Calculated properties

Within r²SCAN+U, BiCoSeO6 in P-31c is found to have a splitting of the top two valence bands of 0.14 eV. Within r2SCAN, Ag2HgRhF8 in P2/m is found to have a nearest-neighbour Rh–F distance of 1.94 Å, a nearest-neighbour Hg–F distance of 2.09 Å and a nearest-neighbour Ag–F distance of 2.34 Å. Sr2TbInS5 in Cmc21, No. 36 was studied in r2SCAN, where its volume equals 24.5 A^3/atom. Within HSE06, Ba3CaF8 in I4/mmm, No. 139 is found to have a calculated lowest direct bandgap of 8.73 eV and a calculated energy gap including spin-orbit interaction of 8.50 eV. Within r2SCAN, Fe2NiPd in I4/mmm, No. 139 is found to have a magnetization M of 1.75 μ_B/atom. NO3Br in P212121, No. 19 was studied in r²SCAN+rVV10, where its volume equals 15.2 A^3/atom. Within r2SCAN, ScNbCo in C2/m, No. 12 is found to have an electron occupation of the 3d subshell per scandium atom of 1.8, a scandium 3d band centre (filled states only, Fermi level at zero) of -1.78 eV, an electron occupation of the 4d subshell per niobium atom of 4.5, a niobium 4d band centre (filled states only, Fermi level at zero) of -2.19 eV, an electron occupation of the 3d subshell per cobalt atom of 7.9 and a cobalt 3d band centre (filled states only, Fermi level at zero) of -2.12 eV. Rb2KSnF8 in P2/m was studied in r2SCAN, where its volume equals 19.4 A^3/atom. CaRu2Zn2B in P4/mmm was studied in r2SCAN, where its mean atoms-in-molecules (AIM) basin volume for Ca equals 13.6 Å³, its mean atoms-in-molecules (AIM) basin volume for Ru equals 18.7 Å³, its mean atoms-in-molecules (AIM) basin volume for Zn equals 17.0 Å³ and its mean atoms-in-molecules (AIM) basin volume for B equals 9.8 Å³. ScCoIn in Cmcm, No. 63 was studied in r2SCAN, where its CIE L* equals 73, its a* equals -1, its CIELAB yellow-blue coordinate b* equals -1 and its chroma (C*ab) equals 2. Cs3KZn2Sn2 in Pm was studied in r2SCAN, where its C44 equals 12.0 GPa, its C55 equals 6.9 GPa, its C66 equals 4.4 GPa, its C15 equals -3.6 GPa, its C25 equals 3.1 GPa and its C35 equals 1.5 GPa. BaAuF6 in P-1, No. 2 was studied in r2SCAN, where its electron effective mass along a direction 7° from [110] equals 15 m₀, its electron effective mass along a direction 13° from [1−11] equals 40 m₀ and its electron effective mass along a direction 8° from [1−1−1] equals 46 m₀. When CaTm2S4 (Pnma) is measured, the density is 5.25 g/cm³ (orthorhombic). Within r2SCAN, CaTm2S4 in Pnma, No. 62 is found to have a rigidity modulus of 37.2 GPa, a Young modulus of 94.9 GPa, a Poisson's ratio of 0.28, a ρ of 5.25 g/cm3, an inverse volume compressibility of 70.7 GPa and a universal anisotropy of 0.45. Within r2SCAN, PaMn2Si2C in P4/mmm, No. 123 is found to have a reflectivity at 450 nm of 42 %, a reflectivity at 550 nm of 43 %, a reflectivity at 633 nm of 49 % and a reflectivity at 650 nm of 50 %. Gd10Si8O3 in P6/mmm was studied in r2SCAN, where its Drude plasma frequency equals 2.13 eV, its root-mean-square Fermi velocity equals 3.64 ×10⁵ m/s, its ρλ equals 42.5 ×10⁻¹⁶ Ω m², its minimum unscreened plasma frequency equals 1.70 eV, its plasma frequency along the direction where it is highest equals 2.80 eV and its ρλ along the most favorable axis equals 26.7 ×10⁻¹⁶ Ω m². InGe2TaO8 in I-4m2, No. 119 was studied in r2SCAN, where its effective mass of holes in the a–b plane equals 3.5 m₀ and its mh* (∥ c) equals 2.4 m₀.